Calculated properties

DFT (r2SCAN) predicts that YCu2ScO2Se2 (P4mm) has an electron effective mass of 1.40 m_e.
r2SCAN+rVV10 gives C₁₁H₁₄BCoF₄ (Cc) an electron effective mass of 1.70 m_e.
DFT (r2SCAN) predicts that CsBi(SO₄)₂ (R-3) has an electron effective mass of 1.20 m_e.
r2SCAN+rVV10 predicts that AgAlBr₃Cl (P1) has an electron effective mass of 0.39 m_e.